Computed values

| Compound | Space group | System | Theory | Mean atomic volume [Å3/atom] |
|---|---|---|---|---|
| BaSrTi2O6 | P4/mmm, #123 | P4/mmm-type order, 33% pairs of dissimilar atoms | rigid-ion Morse (force field) | 12.4 |
| InGaAl2Sb4 | Pmm2, #25 | pressure: 3 GPa | DFT (PBE) | 30.0 |
| LiAgSn2 | P-3m1 | - | MACE-MPA-0 (machine-learned potential) | 23.6 |
| Hf2WMo3N6 | P3m1, #156 | under biaxial strain of -1.5% in the (0001) plane | DFT (PBEsol) | 10.1 |